DFT results

fcc Ir Σ5 (210)[001] symmetric tilt grain boundary with Sn segregant, Ir-site substitution, solute areal density 6.05 nm⁻² by r2SCAN meta-GGA -> shortest Sn-Ir distance 2.82 Å, Bader charge of the Sn solute 1.00 e, expansion normal to the boundary, relative to the clean one 0.35 Å